Computed values

[DFT-LDA] In3Ag2Co2Sb3 in P3m1, No. 156: mean density of states in a window of roughly ±0.2 eV centred on EF = 0.560 states/eV per atom
[DFT (PBEsol)] Sc2GeO2 in I4/mmm, No. 139: mean density of states in a window of roughly ±0.2 eV centred on EF = 0.281 states/eV per atom
[GAM] Co4Pt5Cu in P4/mmm, No. 123, +2% (001) biaxial strain: mean density of states in a window of roughly ±0.2 eV centred on EF = 1.078 states/eV per atom, spin polarization ratio near the Fermi energy = -74.07 %, highest spin magnetic moment among all atomic sites = 2.106 μB
[WC] ZnAl2B6 in P6/mmm: mean density of states in a window of roughly ±0.2 eV centred on EF = 0.103 states/eV per atom
[DFT-LDA] cubic SrVO3 in Pm-3m, No. 221: mean density of states in a window of roughly ±0.2 eV centred on EF = 0.322 states/eV per atom
[DFT-LDA] Zr3Co2Cu3 in P-62m, No. 189, -0.75% uniaxial strain parallel to [0001]: mean density of states in a window of roughly ±0.2 eV centred on EF = 0.896 states/eV per atom
[DFT (PBEsol)] BaAl4 in I4/mmm, No. 139, +1.5% biaxial strain parallel to (001), zero out-of-plane strain: mean density of states in a window of roughly ±0.2 eV centred on EF = 0.295 states/eV per atom, strain energy Es = 3.710 meV atom⁻¹, average of the two in-plane principal stresses (tension taken as positive) = 1.678 GPa
[HSE12] TiTa2Mo5 in I4/mmm: mean density of states in a window of roughly ±0.2 eV centred on EF = 0.563 states/eV per atom